First-principles data

| Crystal | Theory | Remark | Exchange rate per path with a surface atom at 25 °C [s⁻¹] | Exchange rate per path with a surface atom at 100 °C [s⁻¹] | Exchange rate per path with a surface atom at 250 °C [s⁻¹] | Exchange rate per path with a surface atom at 400 °C [s⁻¹] |
|---|---|---|---|---|---|---|
| single Cu adatom on the Cu_0.75Sn_0.25 surface alloy on Cu(111) (alloyed in the top layer only) | transition-state theory on RPBE with r²SCAN+rVV10's prefactor | not checked against measurements; the added element's arrangement is assumed; the prefactor is assumed, and may be tenfold off | 0.039 | 23 | 35000 | 2e+06 |
| Ru monomer on Co(0001) with a quarter of the first-layer atoms replaced by Ge | transition-state theory on r²SCAN+rVV10 with RPBE's prefactor | not checked against measurements; functionals disagree on its spin; the added element's arrangement is assumed; the prefactor is assumed, and may be tenfold off | 9.4 | 1600 | 570000 | 1.5e+07 |
| Cu monomer on Ta(110) with a quarter of the first-layer atoms replaced by Au | transition-state theory on PBEsol with r²SCAN+rVV10's prefactor | not checked against measurements; the added element's arrangement is assumed; the prefactor is assumed, and may be tenfold off | 1.7e-05 | 0.047 | 400 | 61000 |
| a single Ru adatom on Mo(110) with Ag in a quarter of its top layer | transition-state theory on RPBE with r²SCAN+rVV10's prefactor | not checked against measurements; the adatom is metastable, as it's lower once it enters or rearranges the surface; the added element's arrangement is assumed; the prefactor is assumed, and may be tenfold off | 5e-07 | 0.0031 | 63 | 16000 |
| a single Mo adatom on Ru(10-10) | transition-state theory on RPBE with PBEsol's prefactor | the same calculation in r2SCAN+rVV10 missed its lab check on barriers; the program warned about an electronic state; the slab's magnetism may be an artefact; the prefactor is assumed, and may be tenfold off | 2.1e-13 | 2.4e-08 | 0.015 | 24 |
| single W adatom on the W_0.75Mg_0.25 surface alloy on W(110) (alloyed in the top layer only) | transition-state theory on r²SCAN+rVV10 | not checked against measurements; the added element's arrangement is assumed; the prefactor is assumed, and may be tenfold off | 1.3e-30 | 4.8e-22 | 2.9e-12 | 7.6e-07 |
| Ir monomer on Rh(110) | transition-state theory on r²SCAN+rVV10 with PBEsol's prefactor | this method missed its lab check on barriers; functionals disagree on its spin; the slab's magnetism may be an artefact; the prefactor is assumed, and may be tenfold off | 0.64 | 190 | 130000 | 4.6e+06 |
| a single Ni adatom on Al(111) | transition-state theory on PBEsol with r²SCAN+rVV10's prefactor | the same calculation in r2SCAN+rVV10 missed its lab check on barriers; the prefactor is assumed, and may be tenfold off | 1.3e+09 | 6.2e+09 | 3.6e+10 | 9.7e+10 |
| Cu monomer on Pd(110) | transition-state theory on RPBE with PBEsol's prefactor | the same calculation in r2SCAN+rVV10 missed its lab check on barriers; the slab's magnetism may be an artefact; the prefactor is assumed, and may be tenfold off | 31000 | 1.2e+06 | 7.9e+07 | 8.1e+08 |
| one adsorbed nickel atom on the (100) surface of Ni | transition-state theory on r²SCAN+rVV10 with RPBE's prefactor | this method missed its lab check on barriers; the prefactor is assumed, and may be tenfold off | 3.9e-08 | 0.00040 | 15 | 5100 |
| single Ir adatom on the Ir_0.75Zr_0.25 surface alloy on Ir(111) (alloyed in the top layer only) | transition-state theory on r²SCAN+rVV10 | not checked against measurements; functionals disagree on its spin; the added element's arrangement is assumed; the prefactor is assumed, and may be tenfold off | 1.7e-09 | 2.7e-05 | 1.8 | 810 |